Compound; Symmetry; Theory; Magnetic moment [μB per atom]
orthorhombic Ba2KO; Cmme, orthorhombic; r²SCAN+rVV10; 0.00